Calculated properties

r2SCAN run on niobium solute at the Σ3[1-10](111) symmetrical tilt grain boundary in body-centered cubic molybdenum, solute on the Mo site 1.9 Å away from the interface plane, boundary area of 0.69 nm² per solute atom (remark: this method missed its lab check) finished: segregation energy from a substitutional site in bulk Mo (negative if bound) = -0.08 eV